DFT results

ordered In0.375Ga0.375Al0.25Sb in R3m, No. 160
functional: GGA-PBEsol
lowest optical phonon at the zone centre (negative if imaginary): 20.21 cm⁻¹
mean lattice thermal conductivity at 300 K: 8.738 W/(m K)
lattice thermal conductivity across the c axis at 300 K: 9.961 W/(m K)
lattice thermal conductivity along the c axis at 300 K: 6.291 W/(m K)
mean lattice thermal conductivity at 300 K with a single isotope of each element: 8.818 W/(m K)